{"compound": "triclinic Mg2ScMoO6", "space_group": "P1, No. 1", "method": "r²SCAN+U", "rms vibrational amplitude of magnesium along a single axis at T = 0 K [angstrom]": 0.050, "rms vibrational amplitude of scandium along a single axis at T = 0 K [angstrom]": 0.040, "rms vibrational amplitude of molybdenum along a single axis at T = 0 K [angstrom]": 0.031, "rms vibrational amplitude of oxygen along a single axis at T = 0 K [angstrom]": 0.054}